First-principles data

formula & case & theory & remark & isotropic part of the ¹H hyperfine tensor [MHz] & ¹H hyperfine coupling tensor principal component (smallest in magnitude) [MHz] & intermediate-magnitude principal value of the ¹H hyperfine tensor [MHz] & A$_{max}$(¹H) (hyperfine principal value of largest magnitude) [MHz] \\
\hline
amorphous In-Ga-Zn oxide (In:Ga:Zn = 1:3:2) & H atom (neighbours Zn at 1.80 Å (which has 3 O); nearest O at 2.08 and 2.75 Å) with the most spin in its sphere at an O vacancy holding two H (charge +1; as two H on metals; the missing O was bonded to 1 In, 1 Ga and 2 Zn; nearest metals Ga at 1.7 Å, Zn at 1.9 Å, Zn at 2.3 Å, In at 2.8 Å and Zn at 3.5 Å) & r²SCAN & a learned potential made the glass; this form is never the stable one in HSE06 & 1093 & 1088 & 1093 & 1098 \\
melt-quenched amorphous InGaZnO$_{4}$ (quench rate 3 K/ps) & H atom (neighbours Zn at 2.21 Å (which has 4 O); nearest O at 2.52 and 2.57 Å; H at 0.767 Å) at an O vacancy holding two H (charge +1; as H2; the missing O was bonded to 1 In, 1 Ga and 1 Zn; nearest metals In at 2.1 Å, Zn at 2.4 Å, Zn at 2.9 Å, Ga at 3.0 Å and Ga at 3.2 Å) & LAK on r2SCAN geometries & not checked against measurements; a learned potential made the glass; it may ionize in a larger cell; this form is never the stable one in HSE06 & 130 & 128 & 129 & 132 \\
amorphous Ga-Zn-O with Ga:Zn = 5:1 & H atom (nearest O at 0.989 and 2.92 Å; its O has Ga at 1.90 Å (which has 5 O), Ga at 1.96 Å (4 O)) at an O vacancy holding two H (charge +1; as one H on metal and a hydroxyl; the missing O was bonded to 3 Ga; nearest metals Ga at 1.8 Å, Ga at 1.9 Å, Ga at 2.3 Å, Zn at 2.8 Å and Ga at 3.0 Å) & r²SCAN & not checked against measurements; a learned potential made the glass; this form is never the stable one in HSE06 & -10.9 & -31.3 & 33.5 & -35.0 \\
a-InGaZnO (In:Ga:Zn = 2:1:2) & H atom (neighbours Zn at 1.79 Å (which has 3 O), In at 1.96 Å (4 O), In at 2.42 Å (5 O); nearest O at 2.84 and 2.85 Å) at an O vacancy holding two H (charge +1; as two H on metals; the missing O was bonded to 3 In and 1 Zn; nearest metals In at 2.0 Å, Zn at 2.1 Å, In at 2.3 Å, In at 2.5 Å and Zn at 3.6 Å) & LAK on r2SCAN geometries & a learned potential made the glass; the structure isn't a minimum in HSE06; this form is never the stable one in HSE06 & 78.5 & 76.3 & 76.8 & 82.4 \\
amorphous In-Zn-O with In:Zn = 1:3 & H atom (neighbours Zn at 1.72 Å (which has 4 O), Zn at 2.02 Å (4 O), Zn at 2.02 Å (4 O); nearest O at 2.13 and 2.39 Å) with the most spin in its sphere at interstitial H (charge 0; as H on metal; nearest metals Zn at 1.7 Å, Zn at 2.0 Å, Zn at 2.0 Å, Zn at 2.7 Å and Zn at 3.1 Å) & HSE06 on r2SCAN geometries & a learned potential made the glass; the structure isn't a minimum in HSE06; this form is never the stable one in HSE06 & 833 & 829 & 834 & 836 \\
amorphous In-Ga-O with In:Ga = 1:5 & H atom (neighbours Ga at 2.13 Å (which has 4 O), Ga at 2.17 Å (4 O); nearest O at 1.93 and 2.25 Å) with the most spin in its sphere at interstitial H (charge 0; as H on metal; nearest metals Ga at 2.1 Å, Ga at 2.2 Å, Ga at 2.9 Å, Ga at 2.9 Å and In at 3.1 Å) & LAK on r2SCAN geometries & a learned potential made the glass; the structure isn't a minimum in HSE06; this form is never the stable one in HSE06 & 1116 & 1108 & 1115 & 1124 \\
a-InGaZnO (In:Ga:Zn = 2:1:1) & H atom (neighbours Zn at 1.68 Å (which has 3 O), Ga at 1.70 Å (4 O); nearest O at 2.44 and 2.52 Å; H at 1.94 Å) at an O vacancy holding two H (charge +1; as two H on metals; the missing O was bonded to 1 In, 1 Ga and 1 Zn; nearest metals Zn at 1.7 Å, Ga at 2.0 Å, In at 2.3 Å, Ga at 2.8 Å and Zn at 3.6 Å) & r²SCAN & a learned potential made the glass; the structure isn't a minimum in HSE06; this form is never the stable one in HSE06 & 385 & 381 & 383 & 393 \\
amorphous Ga-Zn-O with Ga:Zn = 1:1 & H atom (neighbours Ga at 1.70 Å (which has 3 O), Ga at 1.75 Å (2 O); nearest O at 2.72 and 2.80 Å) at an O vacancy holding one H (charge 0; as H on metal; the missing O was bonded to 2 Ga and 1 Zn; nearest metals Ga at 1.6 Å, Ga at 1.9 Å, Zn at 2.5 Å, Zn at 3.0 Å and Zn at 3.3 Å) & r²SCAN & not checked against measurements; a learned potential made the glass; this form is never the stable one in HSE06 & 121 & 114 & 115 & 133 \\